[HSE] Ga dangling bond with two As and one O back-bond near the Al₂O₃/cation-terminated In₀.₅Ga₀.₅As(001) interface, 0.5 Å into the In0.5Ga0.5As from interface 2, the lower cation-terminated (001) face of In0.5Ga0.5As against Al2O3, total charge -1, reaction: Ga-H + H in a bond of the channel → bare Ga + H2 (remark: one path at one site in one model; the bonds that change differ from those named; not checked against measurements): energy of the initial state relative to the neutral dangling bond alone, H2 in the gas and an electron at the conduction edge of In0.5Ga0.5As = 0.28 eV, energy of the transition state relative to the neutral dangling bond alone, H2 in the gas and an electron at the conduction edge of In0.5Ga0.5As = 1.11 eV, energy of the final state relative to the neutral dangling bond alone, H2 in the gas and an electron at the conduction edge of In0.5Ga0.5As = 0.42 eV